r²SCAN on HSE06 geometries predicts that Co on Al's site in wurtzite AlN (P63mc) (charge 0, spin 2, about Cs symmetry) has a total spin population on the Al atoms of 0.12 electrons, a total spin population on the Co atoms of 2.90 electrons and a total spin population on the N atoms of 0.99 electrons.
DFT-HSE06 predicts that an O vacancy near the interface of nitrided SiO2 on 4H-SiC(11-20) (2-coordinated site (all Si) in amorphous SiO$_2$, 0.6 Å away from interface 1) (remark: one site in one model; this method missed its lab check) has an effective U for charge state +1 of -0.18 eV and an effective U for charge state 0 of 4.64 eV.